First-principles data

compound; system; method; remark; energy with respect to surface-adsorbed F [eV]
interstitial F in the Mo(110) subsurface; the most weakly bound atom of an adsorbed layer of 5.3 F atoms/nm² (3 per cell), with the others left on the surface, most stable site 2.15 to 4.3 Å deep; BEEF-vdW on rescaled rev-vdW-DF2 geometries; the same calculation in rev-vdW-DF2 missed its lab check on pure metals; 5.24